Formula & Space group & System & Functional & Remark & Result \\
\hline
Al(111)/w-Al0.67Sc0.33N(0001)/Al(111) capacitor in short circuit & - & 8 cation planes thick, ordered alloy with zigzag chains of the rarer cation, fcc Al strained to fit the film, abrupt single-domain model, polarized from bottom to top, with one N vacancy in the layer of cation plane 4 from the bottom, one per 55 Å², neutral cell & LDA on r2SCAN+rVV10 geometries & not checked against measurements; an electrode reconstructed & vacancy creation energy referred to N2 at 0 K, with no correction 4.84 eV \\
quartz (silicon(IV) oxide) & #154 & Cu interstitial defect next to a C-for-O substitution (Cu_i–C_O), in its lowest form at each charge & HSE06 & the spin is unsure; the supercell may bias an open shell's anisotropy; not checked against measurements & E_f(strained) − E_f(unstrained) for q = +1 at EF = E_VBM, hydrostatic ΔV/V0 = -1.5% 57 meV; E_f(strained) − E_f(unstrained) for q = +1 at EF = E_VBM, hydrostatic ΔV/V0 = +1.5% -50 meV; ΔE_form (-2% biaxial strain, (001) plane, q = +1, EF at VBM) 163 meV; ΔE_form (+2% biaxial strain, (001) plane, q = +1, EF at VBM) -125 meV; strain-induced shift in formation energy for the lowest-energy defect orientation, uniaxial stress along [100], -1% strain, q = +1, EF = E_VBM 20 meV; strain-induced shift in formation energy for the lowest-energy defect orientation, uniaxial stress along [100], +1% strain, q = +1, EF = E_VBM -47 meV \\
amorphous In-Ga oxide (In:Ga = 1:5) & - & O atom (bonded to 1 In and 2 Ga at 1.81 to 2.10 Å), defect-free, quenched sample 6 & r2SCAN with semicore states & such values missed their lab check; a learned potential made the glass & ¹⁷O quadrupole coupling C_Q (eQV_zz/h) 5.01 MHz \\
one NH3 molecule on suspended monolayer 1H-MoS2 with a vacancy of one Mo atom and all six S atoms bonded to it & - & - & rev-vdW-DF2 on r2SCAN+rVV10 geometries & r2SCAN+rVV10 missed its lab check on the few such cases measured; the empty opening is metastable; one such state, which may not be the lowest & chemisorbed-state energy referenced to the gas phase -1.39 eV \\
second TS in the Sc-O bond-breaking reaction of the Sc2O3 model cluster Sc(OH)F(H2O)-OSc(OH)2(H2O) with HF2⁻(aq) & - & 3 further explicit waters, etchant at 1 mol/L, a path on which the metal first binds the new group; at this point: Sc-F forms & ωB97M-V/SMD//B3LYP-D4 & - & WBI(Sc–F, forming) 0.10 \\
defect complex of an oxygen vacancy and an added sulfur atom near the a-HfO2/a-SiO2 heterointerface & - & 1.2 Å into the amorphous HfO2 from interface 1 & HSE06 & one site in one model; the defect moves or rebonds away from this site; this method missed its lab check & isotropic S-33 hyperfine coupling constant of the atom with the largest spin density, charge state +5 47.6 MHz \\
a-Ga-Zn-O (cation ratio Ga:Zn = 2:1) & - & Ga atom (bonded to 5 O; to 4 O without the defect; 2.40 Å from the defect) at interstitial H (charge -1; as a hydroxyl; nearest metals Ga at 2.4 Å, Zn at 2.7 Å, Ga at 2.7 Å, Ga at 3.0 Å and Zn at 3.1 Å) & r2SCAN & not checked against measurements; a learned potential made the glass; metals trap two of the electrons; without the cell's charged background, about 0.2 eV higher per unit of positive charge; with the core hole its sign may differ & initial-state contribution to the Ga 1s binding energy shift from the average over Ga atoms in the defect-free film -0.58 eV; initial-state gallium 1s core-electron binding energy minus that of the same atom without the defect -0.55 eV \\
the reaction MoO(OH)Cl2* + H* → MoOCl2* + H2O* on Si-terminated Mo5Si3(110) & - & - & RPBE//rev-vdW-DF2 & a bond is so stretched that an adsorbate may be little more than its pieces; close to its periodic image, so may depend on the cell's size; the barrier may be far too high, as the path may not begin at the reactant's lowest pose; only an estimate, as no saddle converged & activation energy Ea (reference: reactants adsorbed separately) 2.06 eV \\
Cl2/GaAs(110) adsorption system with a bare substrate & - & coverage 0.74 per nm², reacted: split into Cl (on As) and Cl (on Ga), 1 Cl-Cl bond opened & rev-vdW-DF2//r2SCAN+rVV10 & the same calculation in r2SCAN+rVV10 missed its lab check; other products may be lower & reactive adsorption energy E_ads vs. gas-phase adsorbate (more negative = stronger binding) -3.11 eV \\
elementary step CO2* → CO* + O* on O-covered Ir(211) with 5.5 preadsorbed O atoms per nm² & - & 1.09 nm² cell & optB88-vdW//rev-vdW-DF2 & not checked against measurements & ΔE of reaction with adsorbates at infinite separation 0.05 eV \\
thermal ALD of Rh on Rh(100) using Rh(acac)(CO)2 and H2O & - & doses: 10 Pa for 2 s then 100 Pa for 10 s, with 5 s purges, acac: acetylacetonate & a mean-field microkinetic model on r2SCAN+rVV10//rev-vdW-DF2 (worse than guessing on published processes) & this model missed its lab check; the model has no sink for the precursor's carbon, so any that stays limits growth; saturation is unsure, as dense layers rebuild the surface; self-limited growth, with solid C favoured & net growth per cycle of rhodium at a deposition temperature of 200 °C 0.39 atoms/nm² \\
Al(N(CH3)2)2(2,4-pentanedionate) adsorbed on a (110)-oriented RuAl substrate with a mixed Al/Ru terminating layer & - & acac: acetylacetonate & rev-vdW-DF2 & this method missed its lab check on binding energies & harmonic ΔG_ads at 200 °C, 10 Pa -1.17 eV; harmonic ΔG_ads at 300 °C, 10 Pa -0.79 eV; harmonic ΔG_ads at 400 °C, 10 Pa -0.41 eV \\
bare Pt(111) substrate & - & ordered monolayer of the sulfonic acid C6H6O3S (R-SO3H → RSO3* + ½ H2, R = phenyl), 3.75 molecules per nm², 1 per cell & optB88-vdW on rev-vdW-DF2 geometries & not checked against measurements; noisy by about 0.05 eV & work function of the bare surface 6.00 eV \\
Si2H6* → SiH3SiH2* + H* on the Si-terminated NbSi2(10-12) surface with 7.8 CH3O/nm² preadsorbed & - & 1.53 nm² cell & harmonic transition-state theory on RPBE//rev-vdW-DF2 & the surface itself rearranges; an adsorbed state may be short-lived; the barrier may be far too high, as the top wasn't joined to the reactant; no saddle, as the path falls straight to the products & log10 of the reverse rate coefficient in s⁻¹ per surface site at 300 °C, for unit coverages of the reacting species 9.3 \\
initially clean TiN(100) with 22.4 O atoms added per nm² & - & recoil ejection of O from the surface, kick along the outward normal to the O atom, which has 2 O-Ti bonds to the surface and is outermost, 0.71 nm² cell at 0 K, one trajectory after a recoil of 9.905 eV & r2SCAN molecular dynamics & - & upward displacement of the O atom at 5.1 fs 0.54 Å; upward displacement of the O atom at 11.27 fs 1.06 Å; upward displacement of the O atom at 18.16 fs 1.50 Å; upward displacement of the O atom at 28.89 fs 2.03 Å; upward displacement of the O atom at 42.97 fs 2.56 Å; upward displacement of the O atom at 59.72 fs 3.06 Å \\
acid hydrolysis of the Sc–N bond in the ScN cluster model ScCl2(H2O)-NHSc(OH)2(H2O) by aqueous H3O⁺ & - & 3 further explicit waters, etchant at 1 mol/L, hydrolysis & LC-ωPBE-D3(BJ)/SMD//B3LYP-D4 & this method missed its lab check; the metal has fewer neighbors than in many solids, so may react far more easily than its film; the metal may hold too few waters; ωB97M-V's barriers on metals are below measured ones; forms with a further bridge, which can be much lower, were left out & ΔG‡ at 25 °C (maximum rise in G from the reactants or any prior minimum) 66.3 kJ mol⁻¹; log10 of the per-bond transition state theory rate in s⁻¹ at 25 °C in 1 M etchant 1.2 \\
wurtzite AlN & P63mc & Hf on Al's site next to a vacancy of Al, charge 0, spin 1, about Cs symmetry, nucleus: N with 3 Al at 1.87 to 1.89 Å, with the most spin, mean of 2 alike & r2SCAN on HSE06 geometries & in a test radical the isotropic part was over 25% off the all-electron value & ¹⁴N Fermi contact hyperfine constant 25.6 MHz; axial part b of the ¹⁴N hyperfine interaction (A∥ = a_iso + 2b) 18.6 MHz \\
monolayer GaSe-type AlS on a polar α-In2Se3-type Ga2S3 monolayer & - & 1×1 on 1×1 cells, the polar layer strained to fit, as the polar layer's dipole switches from away from GaSe-type AlS to toward it & HSE06 on r2SCAN+rVV10 geometries & not checked against measurements & change in the conduction band offset (GaSe-type AlS's edge minus the polar layer's) -1.719 eV; change in the mean electrostatic potential at GaSe-type AlS's atoms relative to the polar layer's 1.670 V \\
breaking of the Ge-Si bond in a cluster model of SiGe, Ge(SiH3)(OH)F-SiH3, on reaction with OH⁻ in the aqueous phase & - & 3 further explicit waters, etchant at 1 mol/L, associative path & PBE0-D3(BJ)/SMD//B3LYP-D4 & this method missed its lab check; ωB97M-V's barriers for Ge and SiGe are far above those from measured etch rates & ΔG‡ at 25 °C (maximum rise in G from the reactants or any prior minimum) 80.5 kJ mol⁻¹; log10 of the per-bond transition state theory rate in s⁻¹ at 25 °C in 1 M etchant -1.3 \\
hexagonal lanthanum(III) oxide & #164 & Fe-for-La substitution (FeLa), charge 0, spin 5/2, about C3v symmetry, nucleus: O with 1 Fe at 1.90 Å and 3 La at 2.51 to 2.59 Å, 1.9 Å from the atom with the most spin, mean of 3 alike & DD-PBE0 on HSE06 geometries & - & isotropic ¹⁷O hyperfine constant A_iso -9.38 MHz; A_dip(¹⁷O) (A∥ = A_iso + 2A_dip) -1.21 MHz; eQV_zz/h at the ¹⁷O nucleus -1.70 MHz; net spin within the atom's Voronoi cell 0.193 electrons \\
the reaction SiH3Cl* → SiH3* + Cl* on Si-terminated MnP-type RhSi(011) (axes b < a < c) precovered with 8.8 Cl per nm² & - & 1.58 nm² cell & harmonic transition-state theory on r2SCAN+rVV10//rev-vdW-DF2 & the same calculation in rev-vdW-DF2 missed its lab check on clean surfaces' barriers & 200 °C forward rate constant, log10(k/s⁻¹) -5.7; 300 °C forward rate constant, log10(k/s⁻¹) -2.6; 400 °C forward rate constant, log10(k/s⁻¹) -0.5; log10 of the reverse rate coefficient in s⁻¹ per surface site at 300 °C, for unit coverages of the reacting species -4.3; common logarithm of the reaction probability per surface collision from the gas phase at 300 °C, layer blocking not included -15.7 \\
gas-phase ligand exchange Ir(Me-amd)(CO)2 + SiH3N(CH3)2 → Ir(N(CH3)2)(CO)2 + SiH3N(C(CH3)(NCH3))(CH3) & - & Me-amd: N,N'-dimethylacetamidinate & transition-state theory with Eckart tunneling on PW6B95-D3(BJ)//ωB97X-D3(BJ) & not checked against measurements; a far lower saddle may exist & log₁₀[k∞(100 °C)/(cm³ molec⁻¹ s⁻¹)] -27.6; log₁₀[k∞(200 °C)/(cm³ molec⁻¹ s⁻¹)] -25.4; log₁₀[k∞(300 °C)/(cm³ molec⁻¹ s⁻¹)] -23.9; log₁₀[k∞(400 °C)/(cm³ molec⁻¹ s⁻¹)] -22.8 \\
Ru replacing Si at the coincidence heterointerface of the tetragonal polymorph of MoSi2, (110) face, and the Ta-terminated (0001) face of WC-prototype TaN & - & one solute atom per 0.71 nm², matched at 4:9 surface cells, rotated by 0.1°, TaN strained by 2.8% and 2.5% & PBEsol & not checked against measurements; an idealized interface, with no sites tried inside the TaN & min E_seg vs. substitutional solute in bulk MoSi2 (E_seg < 0: segregation favored) -3.11 eV \\
amorphous In-Ga-Zn oxide (In:Ga:Zn = 5:1:3) & - & In atom (bonded to 6 O; 3.32 Å from the defect) at interstitial H (charge -1; as H on metal; nearest metals Zn at 1.7 Å, In at 1.9 Å, Zn at 2.6 Å, In at 3.2 Å and In at 3.3 Å) & LAK on r2SCAN geometries & such values missed their lab check, which had only other elements; a learned potential made the glass; usually not the lowest form at this charge; includes a lasting rearrangement of the glass & C_Q(¹¹⁵In) -144 MHz \\